DFT results

When an isolated slab with 5 metal-atom layers built from bulk ferroelectric Pca21 HfO2 in the (111) orientation (polarization along the c axis, (1×2) surface cell, 1 O²⁻ added to the positive side and 1 removed from the negative side per 90 Å²) is calculated with one-shot HSE06 on r2SCAN+rVV10 orbitals and geometries (remark: this method missed its lab check; the k-mesh can miss a band edge), the ionisation energy (from the bulk band edge, polarization's positive face) is 8.20 eV and the ionisation energy (from the bulk band edge, polarization's negative face) is 7.95 eV.